## TiMo2NbTe7Se in Pm
PET-OMat-S (machine-learned potential) results
remark: doubtful: it includes the strain energy of another functional's geometry
enthalpy of mixing ΔH$_{mix}$ from the Pmm2 end members TiMo$_{2}$NbSe$_{8}$ and TiMo$_{2}$NbTe$_{8}$: 5.005 meV/atom